compound, space group, method, theoretical band gap E_g [eV]
tetragonal Ag8Bi7ScF32, I4/mmm, r2SCAN0, 5.15